monoclinic SnAs2O7 (space group #14) by DFT (r2SCAN) → formation energy from the elements -1.46 eV atom⁻¹
ScAg3 (space group Pm-3n) by DFT (r2SCAN) → reflectance at 450 nm 44 %, reflectance at 550 nm 64 %, reflectance at 633 nm 67 %, reflectance at 650 nm 67 %
orthorhombic CoCeCsS3 (space group #63) by r²SCAN+rVV10 → magnetization M 0.33 μ_B/atom
triclinic Cu2Bi4LaSr3O12 (space group #1) by r²SCAN+U+rVV10 → formation energy from the elements -2.00 eV atom⁻¹
monoclinic La4CTe2S (space group #10) by hybrid DFT (HSE06) → theoretical energy gap including spin-orbit interaction 0.00 eV
cubic Cu4MnSc (space group #216) by DFT (r2SCAN) → per-atom electron population of the occupied Sc(3d) states 2.0, DOS-weighted average of E − EF over occupied Sc 3d states -2.25 eV, per-atom electron population of the occupied Mn(3d) states 5.4, DOS-weighted average of E − EF over occupied Mn 3d states -3.62 eV, per-atom electron population of the occupied Cu(3d) states 9.7, DOS-weighted average of E − EF over occupied Cu 3d states -3.28 eV
trigonal ZnHg2Tl3F9 (space group #164) by DFT (r2SCAN) → mh (∥ ab) 1.0 m_e, c-axis hole mass mh,c 1.1 m_e
Sc2Ir3Al9 (space group Cmcm) by DFT (r2SCAN) → average interband ε₂ between 800 and 2500 nm 18
monoclinic Cu3(PO4)2·H2O (space group #15) by DFT (r2SCAN) → elastic constant C11 166 GPa, elastic constant C12 78.0 GPa, elastic constant C13 54.4 GPa, elastic constant C22 285 GPa, elastic constant C23 76.9 GPa, elastic constant C33 137 GPa
monoclinic AlScLa2O6 (space group #14) by DFT (r2SCAN) → effective mass of holes at 8° to the c-axis 1.2 m_e, effective mass of holes in the b direction 2.2 m_e, hole effective mass mh* at 8° from the (100) normal 5.9 m_e
rhombohedral Ca2MgB2O6 (space group #166) by DFT (r2SCAN) → me* in the ab plane 0.79 m_e, electron effective mass along c 0.44 m_e
La4GaTe3 (space group P2/c) by hybrid DFT (HSE06) → theoretical energy gap including spin-orbit interaction 0.00 eV
rhombohedral Np3Tl4LiTe8 (space group #166) by r²SCAN+rVV10 → magnitude of ms(Np) with SOC 3.41 Bohr magnetons, total spin moment (SOC included) 9.81 μB per formula unit
Th3Ir2Ge4 (space group C2/m) by DFT (r2SCAN) → absorption cross section per unit volume of a small sphere in water from 400 to 700 nm 12 μm²/μm³, absorption cross section per unit volume of a small sphere in water from 700 to 1350 nm 5.5 μm²/μm³
orthorhombic Ga2Sr2BaGe2 (space group #71) by DFT (r2SCAN) → T_lum (film thickness 10 nm) 27 %, width of the hyperbolic frequency range 0.31 eV, average interband ε₂ between 800 and 2500 nm 8.5
orthorhombic Ag7Pt3 (space group #38) by DFT (r2SCAN) → formation energy from the elements 0.00 eV atom⁻¹